[rev-vdW-DF2+SOC] Mn6CAs2 (space group P-31m), at 10 GPa: DOS within ~0.2 eV of EF = 1.227 states/eV per atom, largest on-site spin moment = 0.122 μB, highest atom-resolved orbital moment mL in absolute value = 0.003 μB
[BEEF-vdW] Sr₂AuZn (space group P2₁/m), (001)-plane biaxial strain: -1.5%: DOS within ~0.2 eV of EF = 0.679 states/eV per atom
[MVS] Ta₃V₄ (space group I4/mmm): DOS within ~0.2 eV of EF = 1.431 states/eV per atom
[HSE06 hybrid DFT] ordered SnSe₀.₅Te₀.₅ (space group Pmn2₁), at the lattice parameters of Ge₂SeTe: DOS within ~0.2 eV of EF = 0.027 states/eV per atom